DFT results

Compound; Symmetry; Functional; Result
Co1 O6 Sn1 Sr2; P4/mmm; r2SCAN+U; largest magnetic moment from the spin density integrated over an atomic sphere 2.48 μ_B
C12H7Br3O; P-1; r2SCAN+rVV10; "number of 4p electrons per bromine atom in filled states 5.0; barycentre of the filled part of the Br 4p band referenced to the valence band edge E_v -2.41 eV"